Calculated properties

compound & symmetry & case & theory & remark & ΔE$_{f}$ [eV] \\
\hline
rhombohedral PbSiC$_{2}$ & R3m, rhombohedral & point defect Li$_\text{i}^{×}$, 28-atom supercell, -1% in-plane biaxial strain, (0001)-oriented in the ordered crystal's frame, pure-element reservoirs & GGA-PBE & doubtful & 0.71 \\
tetragonal CoZnTe$_{2}$ & P-4m2, tetragonal & point defect Co$_\text{i}^{×}$, +3% biaxial (001) strain, 32-atom supercell, elemental reference states & PET-OMat-S (machine-learned potential) & - & 0.84 \\
cubic C (carbon) & Fd-3m, cubic & point defect H$_\text{i}^{×}$, 32 atoms per supercell, pure elements as reference & r2SCAN+D4 & doubtful: it includes the strain energy of another functional's geometry & 4.94 \\
Cr2F5 & C2/c & neutral Cr vacancy (4-fold site), 28-atom cell, Cr-rich & r²SCAN & doubtful & 2.59 \\